Relaxed structures from a DFT study of the In vacancy at the In core of the 90° Shockley partial in InP (F-43m)

They can include metastable forms and reference structures, such as a clean host or a free molecule. Learned potentials proposed many of the starting structures, and made any amorphous part.

The defect in the dipole's cell (In287P288, charge -1), relaxed in r2SCAN:
575
Lattice="20.4103 -20.5032 0.021 22.9027 20.5032 -0.0398 0 0 16.707" pbc="T T T"
In 23.635 -16.666 0.02
P 23.518 -14.106 0.011
In 18.705 -13.232 0.01
P 11.421 -10.655 0.022
P 28.304 -7.277 -0.001
In 30.702 -6.438 0.02
In 8.977 -6.322 0.01
P 30.782 -3.871 0.004
P 37.694 -3.93 -0.002
P 8.886 -3.754 0.014
In 3.957 -2.98 0.021
In 1.16 0.425 -0.001
P 36.885 2.942 -0.007
P 7.896 3.006 0.018
P 14.996 3.085 -0.006
P 17.434 6.433 0
P 24.599 6.416 -0.012
P 31.888 6.363 0.038
In 19.825 7.274 -0.012
In 27.021 7.269 -0.005
In 34.312 7.266 -0.006
P 12.646 9.778 -0.014
P 19.836 9.827 0
P 27.061 9.832 -0.008
In 15.04 10.617 0.028
In 22.232 10.69 -0.012
In 29.483 10.703 0.004
P 22.179 13.25 -0.015
P 29.459 13.27 -0.015
In 17.39 14.023 -0.006
In 24.585 14.105 -0.018
P 24.448 16.664 -0.029
In 19.64 17.496 -0.03
P 3.603 -0.428 0.052
In 8.143 0.45 0.081
In 14.532 0.564 0.104
In 31.87 3.784 0.11
P 15.005 13.168 0.084
In 33.184 -3.086 0.282
P 33.935 -0.615 0.897
In 12.075 0.616 1.436
P 36.008 -0.625 1.745
P 12.727 -3.663 1.866
In 12.669 -6.252 1.997
In 15.265 -2.928 2.017
P 30.051 -0.501 1.999
P 22.92 -0.428 2.021
In 25.367 0.439 1.972
In 40.873 0.454 2.039
In 9.07 7.264 2.047
P 22.875 20.065 2.046
P 17.635 -17.5 2.092
In 20.05 -16.647 2.101
P 19.919 -14.093 2.096
P 27.083 -14.06 2.092
In 15.033 -13.242 2.095
In 22.327 -13.245 2.101
P 15.03 -10.66 2.078
P 22.288 -10.688 2.088
P 29.452 -10.695 2.081
In 31.86 -9.909 2.089
In 17.46 -9.806 2.084
In 24.689 -9.832 2.092
In 10.219 -9.745 2.112
P 31.845 -7.369 2.089
P 24.721 -7.275 2.082
P 10.235 -7.159 2.099
P 17.505 -7.239 2.068
In 19.934 -6.397 2.074
In 27.12 -6.432 2.084
P 27.226 -3.872 2.069
P 5.232 -3.812 2.111
P 20.083 -3.836 2.062
In 36.514 -3.138 2.1
In 22.51 -2.972 2.062
In 29.621 -3.043 2.087
In 7.662 -2.918 2.149
P 15.883 -0.439 2.051
In 18.259 0.418 2.068
P 4.386 2.966 2.097
P 11.428 3.038 2.052
P 18.502 2.977 2.069
P 25.704 2.987 2.052
In 35.553 3.73 2.082
In 20.893 3.847 2.071
In 28.16 3.823 2.065
In 6.739 3.9 2.094
In 13.793 3.938 2.055
P 35.513 6.327 2.069
P 21.003 6.407 2.077
P 28.245 6.392 2.077
P 13.842 6.472 2.084
In 30.678 7.248 2.128
In 16.248 7.258 2.091
In 23.403 7.277 2.078
P 16.245 9.805 2.112
P 23.437 9.839 2.078
P 30.709 9.829 2.094
In 18.635 10.66 2.091
In 25.849 10.7 2.078
P 18.584 13.214 2.092
P 25.816 13.262 2.071
In 20.971 14.087 2.076
In 28.236 14.131 2.077
P 20.837 16.645 2.061
In 23.226 17.514 2.058
In 34.224 -6.543 2.218
In 4.814 0.421 2.158
P 33.039 2.885 2.248
P 7.276 -0.377 2.309
P 34.166 -4.004 2.403
In 32.353 0.416 2.645
P 12.289 -0.399 3.84
In 28.823 0.424 4.029
In 37.103 0.433 3.993
P 13.85 -7.155 4.129
In 11.648 -2.876 4.061
P 26.435 -0.444 4.114
P 39.588 -0.429 4.061
In 14.705 0.39 4.141
P 14.925 2.968 4.121
In 24.5 3.853 4.146
In 39.301 3.853 4.135
P 10.261 6.472 4.139
P 24.445 16.651 4.146
In 19.639 17.531 4.136
P 21.233 -17.521 4.195
In 23.633 -16.666 4.212
P 16.279 -14.088 4.181
P 23.512 -14.111 4.193
In 25.906 -13.256 4.201
In 18.703 -13.238 4.182
P 11.421 -10.666 4.193
P 18.674 -10.677 4.171
P 25.857 -10.705 4.184
In 28.256 -9.888 4.178
In 21.091 -9.828 4.176
In 13.832 -9.74 4.162
P 21.132 -7.269 4.162
P 28.251 -7.344 4.174
In 30.66 -6.598 4.183
In 16.306 -6.357 4.161
In 23.54 -6.41 4.167
In 9.038 -6.234 4.197
P 30.641 -4.074 4.16
P 23.679 -3.851 4.151
P 37.704 -3.9 4.202
P 16.424 -3.797 4.151
P 9.069 -3.631 4.207
In 3.954 -2.996 4.195
In 18.89 -2.968 4.153
In 26.085 -2.994 4.153
P 3.565 -0.45 4.203
P 19.357 -0.436 4.193
In 1.158 0.432 4.166
In 21.784 0.431 4.151
P 29.357 2.944 4.177
P 22.084 2.984 4.154
P 36.861 2.977 4.151
P 7.887 3.082 4.179
In 17.313 3.823 4.153
In 10.271 3.93 4.154
P 17.41 6.386 4.176
P 24.616 6.417 4.159
P 31.882 6.357 4.24
In 19.804 7.246 4.167
In 12.658 7.28 4.174
In 27.035 7.281 4.162
In 34.312 7.25 4.163
P 12.642 9.822 4.175
P 19.829 9.804 4.173
P 27.081 9.851 4.163
In 15.05 10.611 4.208
In 22.225 10.677 4.168
In 29.505 10.737 4.175
P 22.177 13.236 4.162
P 29.512 13.317 4.161
In 17.393 14.046 4.186
In 24.581 14.095 4.158
In 31.852 3.777 4.327
P 15.026 13.152 4.26
In 32.926 -3.126 4.482
In 8.398 0.567 4.467
P 32.251 -0.637 5.122
In 10.897 0.574 5.747
P 30.171 -0.636 5.942
P 36.131 -0.497 6.136
P 17.519 -7.244 6.245
P 20.096 -3.844 6.237
P 12.736 -3.697 6.248
In 29.581 -3.132 6.234
In 22.519 -2.979 6.243
P 22.945 -0.44 6.243
In 40.84 0.441 6.158
In 25.351 0.455 6.234
P 11.448 3.04 6.207
P 18.48 2.973 6.247
P 25.688 3 6.246
In 13.838 3.848 6.236
In 20.884 3.835 6.241
In 28.128 3.854 6.239
P 13.842 6.408 6.24
In 9.077 7.254 6.25
In 23.403 7.264 6.247
P 25.804 13.242 6.244
In 20.972 14.096 6.246
In 28.223 14.104 6.246
P 20.835 16.657 6.225
In 23.224 17.525 6.229
P 22.875 20.079 6.215
P 17.611 -17.509 6.27
In 20.033 -16.658 6.284
P 19.909 -14.1 6.277
P 27.093 -14.086 6.297
In 22.321 -13.255 6.285
In 15.071 -13.197 6.27
P 22.279 -10.695 6.27
P 29.455 -10.699 6.271
P 15.042 -10.628 6.257
In 31.854 -9.882 6.287
In 10.219 -9.753 6.283
In 17.474 -9.801 6.258
In 24.682 -9.843 6.275
P 24.706 -7.286 6.262
P 31.844 -7.341 6.296
P 10.233 -7.17 6.284
In 27.109 -6.464 6.266
In 19.943 -6.399 6.251
In 12.673 -6.277 6.258
P 27.189 -3.908 6.254
P 5.212 -3.847 6.273
In 36.506 -3.045 6.274
In 7.635 -2.938 6.292
In 15.245 -2.92 6.271
P 15.672 -0.387 6.35
In 4.662 0.412 6.332
In 18.124 0.423 6.274
P 4.398 2.971 6.279
In 6.777 3.865 6.299
In 35.643 3.852 6.279
P 21 6.398 6.253
P 28.234 6.414 6.259
P 35.56 6.413 6.253
In 16.234 7.242 6.267
In 30.665 7.272 6.305
P 16.243 9.793 6.293
P 23.434 9.826 6.253
P 30.703 9.844 6.271
In 18.635 10.647 6.261
In 25.846 10.682 6.252
P 18.593 13.2 6.262
In 34.235 -6.531 6.363
P 7.029 -0.449 6.397
P 33.224 2.942 6.426
P 34.19 -3.986 6.48
In 33.845 0.464 6.816
P 10.716 -0.384 8.172
In 29.122 0.432 8.185
In 37.365 0.409 8.173
P 21.132 -7.261 8.346
In 16.316 -6.378 8.339
In 23.541 -6.402 8.348
P 16.471 -3.829 8.33
P 23.689 -3.84 8.337
In 18.912 -2.98 8.334
In 26.096 -2.967 8.335
In 11.323 -2.879 8.298
P 19.352 -0.448 8.326
P 26.635 -0.438 8.251
P 39.754 -0.448 8.286
In 21.754 0.435 8.314
P 36.883 2.942 8.348
P 22.068 2.985 8.334
P 29.392 2.973 8.305
P 14.985 3.066 8.344
In 10.316 3.841 8.33
In 17.355 3.881 8.342
In 24.484 3.86 8.333
In 39.296 3.865 8.33
P 10.267 6.4 8.326
P 24.599 6.417 8.343
In 12.656 7.244 8.321
In 19.827 7.275 8.343
In 34.31 7.265 8.346
P 12.648 9.787 8.336
P 27.056 9.827 8.347
In 22.234 10.691 8.341
P 22.18 13.25 8.335
P 29.449 13.253 8.342
In 17.391 14.026 8.346
In 24.585 14.105 8.331
P 24.451 16.663 8.314
In 19.64 17.497 8.322
P 21.242 -17.521 8.374
In 23.649 -16.672 8.393
P 16.278 -14.078 8.363
P 23.525 -14.111 8.374
In 18.702 -13.229 8.365
In 25.919 -13.238 8.383
P 11.418 -10.658 8.376
P 18.671 -10.669 8.355
P 25.882 -10.682 8.364
In 13.834 -9.751 8.358
In 21.087 -9.82 8.355
In 28.285 -9.846 8.361
P 28.305 -7.287 8.356
P 13.866 -7.179 8.351
In 30.701 -6.442 8.375
In 8.963 -6.342 8.382
P 30.78 -3.874 8.358
P 37.693 -3.928 8.35
P 8.881 -3.789 8.391
In 3.962 -2.98 8.362
In 1.15 0.427 8.38
P 7.958 2.93 8.35
P 17.439 6.431 8.351
P 31.887 6.361 8.389
In 27.02 7.265 8.351
P 19.839 9.829 8.352
In 15.041 10.623 8.38
In 29.477 10.692 8.364
P 15.005 13.173 8.436
P 3.584 -0.436 8.47
In 8.287 0.347 8.466
In 14.537 0.524 8.493
In 31.869 3.783 8.461
In 33.182 -3.088 8.636
P 33.934 -0.617 9.249
P 36.006 -0.627 10.098
In 12.217 0.461 10.164
In 25.376 0.438 10.336
P 17.632 -17.5 10.447
P 19.916 -14.092 10.45
P 15.028 -10.663 10.447
P 22.286 -10.686 10.441
P 29.458 -10.721 10.445
In 31.861 -9.916 10.444
In 17.458 -9.808 10.445
In 24.687 -9.83 10.444
P 31.844 -7.375 10.445
P 24.72 -7.274 10.434
P 17.508 -7.245 10.441
In 19.934 -6.399 10.435
In 27.12 -6.432 10.436
In 12.651 -6.163 10.414
P 27.226 -3.872 10.422
P 20.09 -3.84 10.433
P 12.697 -3.581 10.39
In 22.512 -2.971 10.422
In 29.621 -3.044 10.441
In 15.236 -2.9 10.385
P 30.049 -0.502 10.353
P 22.934 -0.43 10.401
In 18.245 0.416 10.448
In 40.861 0.453 10.398
P 11.448 2.966 10.416
P 18.496 2.976 10.428
P 25.706 2.985 10.409
In 35.548 3.731 10.436
In 6.823 3.821 10.432
In 20.884 3.846 10.426
In 28.161 3.82 10.42
In 13.786 3.943 10.407
P 35.509 6.328 10.424
P 20.999 6.406 10.434
P 28.244 6.387 10.432
P 13.838 6.477 10.425
In 9.091 7.232 10.416
In 16.244 7.259 10.437
In 23.399 7.273 10.432
P 23.43 9.834 10.432
In 18.634 10.66 10.442
In 25.842 10.693 10.432
P 18.584 13.214 10.444
P 25.803 13.254 10.422
In 20.97 14.086 10.427
In 28.222 14.12 10.43
P 20.837 16.643 10.411
In 23.226 17.51 10.405
P 22.856 20.059 10.411
In 20.047 -16.646 10.456
P 27.112 -14.122 10.457
In 15.028 -13.243 10.454
In 22.324 -13.243 10.452
In 10.22 -9.738 10.467
P 10.234 -7.16 10.465
P 5.204 -3.821 10.452
In 36.514 -3.14 10.454
In 7.636 -2.948 10.536
P 15.887 -0.429 10.468
In 4.891 0.411 10.535
P 4.436 2.955 10.455
In 30.679 7.244 10.482
P 16.244 9.806 10.463
P 30.71 9.822 10.45
In 34.224 -6.547 10.572
P 33.036 2.886 10.601
P 7.374 -0.384 10.728
P 34.166 -4.007 10.757
In 32.352 0.416 10.997
In 11.311 -2.221 12.343
In 37.095 0.431 12.347
In 14.294 0.463 12.322
P 39.577 -0.434 12.417
In 28.827 0.424 12.386
P 21.244 -17.52 12.541
In 23.647 -16.666 12.544
P 16.276 -14.092 12.535
P 23.514 -14.112 12.539
In 25.91 -13.264 12.532
In 18.699 -13.239 12.535
P 11.419 -10.663 12.55
P 18.675 -10.68 12.527
P 25.859 -10.711 12.529
In 28.256 -9.887 12.525
In 21.089 -9.829 12.528
In 13.824 -9.721 12.524
P 21.136 -7.271 12.518
P 28.251 -7.344 12.525
P 13.847 -7.138 12.498
In 30.661 -6.6 12.537
In 23.541 -6.408 12.519
In 8.973 -6.277 12.549
In 16.299 -6.335 12.523
P 30.642 -4.076 12.514
P 23.683 -3.852 12.508
P 16.412 -3.781 12.516
In 3.939 -3.006 12.54
In 18.871 -2.965 12.511
In 26.087 -2.993 12.508
P 3.569 -0.458 12.538
P 26.441 -0.445 12.475
In 1.163 0.432 12.512
In 21.766 0.428 12.521
P 29.357 2.944 12.532
P 14.921 2.991 12.467
P 22.075 2.978 12.508
P 36.856 2.975 12.504
In 17.303 3.84 12.505
In 24.492 3.843 12.5
In 39.295 3.85 12.488
In 10.331 3.876 12.503
P 10.284 6.422 12.516
P 17.404 6.399 12.527
P 24.604 6.404 12.513
In 12.669 7.269 12.529
In 19.799 7.251 12.521
In 27.022 7.261 12.516
In 34.311 7.255 12.518
P 12.643 9.81 12.531
P 19.825 9.807 12.527
P 27.057 9.824 12.516
In 22.221 10.676 12.522
In 29.477 10.701 12.527
P 22.171 13.234 12.516
P 29.462 13.264 12.512
In 17.392 14.041 12.54
In 24.575 14.09 12.511
P 24.433 16.646 12.498
In 19.64 17.527 12.488
P 37.704 -3.905 12.556
P 8.971 -3.728 12.57
P 19.341 -0.437 12.571
P 7.963 3.001 12.56
P 31.882 6.356 12.596
In 15.05 10.604 12.563
P 15.025 13.145 12.615
In 31.852 3.777 12.683
In 32.928 -3.128 12.836
In 8.629 0.529 12.917
P 32.256 -0.638 13.474
P 30.177 -0.636 14.296
P 11.083 0.618 14.275
P 12.65 -3.56 14.403
P 36.13 -0.499 14.492
In 40.837 0.437 14.507
P 17.611 -17.512 14.619
In 20.033 -16.66 14.627
P 19.907 -14.103 14.626
P 27.093 -14.079 14.633
In 22.317 -13.254 14.628
In 15.071 -13.199 14.623
P 22.279 -10.696 14.62
P 29.455 -10.695 14.619
P 15.046 -10.632 14.604
In 31.857 -9.886 14.642
In 17.476 -9.798 14.612
In 24.679 -9.84 14.615
In 10.221 -9.741 14.639
P 24.708 -7.285 14.611
P 31.845 -7.345 14.65
P 10.231 -7.16 14.627
P 17.523 -7.242 14.594
In 27.109 -6.46 14.615
In 19.946 -6.399 14.605
In 12.637 -6.155 14.563
P 5.164 -3.861 14.636
P 27.192 -3.905 14.607
P 20.096 -3.846 14.587
In 29.583 -3.13 14.586
In 7.586 -3.001 14.603
In 22.517 -2.983 14.598
In 36.508 -3.048 14.628
In 15.159 -2.865 14.591
P 22.942 -0.444 14.601
P 15.468 -0.314 14.568
In 4.705 0.43 14.621
In 17.975 0.425 14.573
In 25.348 0.453 14.593
P 11.377 2.845 14.62
P 4.408 2.981 14.617
P 18.464 2.964 14.59
P 25.687 2.997 14.6
In 13.799 3.771 14.584
In 20.87 3.826 14.59
In 6.784 3.877 14.62
In 28.127 3.852 14.594
In 35.642 3.853 14.633
P 13.806 6.35 14.603
P 20.991 6.391 14.605
P 28.234 6.411 14.613
P 35.559 6.413 14.608
In 16.204 7.209 14.62
In 9.075 7.262 14.588
In 23.394 7.257 14.601
P 16.228 9.767 14.649
P 23.426 9.818 14.608
P 30.705 9.843 14.623
In 18.621 10.633 14.616
In 25.838 10.673 14.606
P 18.587 13.189 14.618
P 25.79 13.233 14.601
In 20.967 14.089 14.602
In 28.208 14.089 14.595
P 20.833 16.651 14.581
In 23.224 17.521 14.585
P 22.872 20.075 14.555
In 34.236 -6.533 14.717
P 7.082 -0.473 14.687
In 30.666 7.272 14.661
P 34.191 -3.988 14.834
P 33.223 2.942 14.781
In 33.845 0.464 15.17
P 10.53 -0.275 16.252
In 11.311 -2.831 16.462
In 29.124 0.432 16.539
In 37.367 0.408 16.527
P 13.864 -7.169 16.629
P 16.447 -3.804 16.631
P 19.287 -0.433 16.62
P 26.639 -0.44 16.605
P 39.757 -0.449 16.639
In 21.71 0.433 16.646
P 21.235 -17.524 16.716
P 16.282 -14.08 16.714
In 25.903 -13.219 16.711
P 18.675 -10.672 16.705
P 25.877 -10.667 16.706
In 21.091 -9.823 16.708
In 28.28 -9.833 16.704
In 13.835 -9.745 16.69
P 21.136 -7.264 16.698
In 16.311 -6.359 16.672
In 23.545 -6.405 16.701
P 23.692 -3.844 16.689
In 18.897 -2.973 16.668
In 26.097 -2.969 16.688
P 22.062 2.981 16.682
P 29.394 2.974 16.66
In 10.266 3.871 16.692
In 17.371 3.887 16.685
In 24.48 3.858 16.684
In 39.3 3.863 16.681
P 10.258 6.417 16.667
In 12.658 7.235 16.683
